DFT results

crystal	system	method	Ge–O(carboxyl) bond length [Å]	Ge–N(ring) distance [Å]	shortest Ge–O(hydroxide) distance [Å]	longest Ge–OH bond length [Å]
Ge(C6H4NO2)(OH)4⁻ (aq)	octahedral, singlet, ligand bound by 1 carboxyl O and 1 ring N; ligand, in any protonation state: picolinate	B3LYP-D4/C-PCM with no outer waters	2.043	2.121	1.860	1.874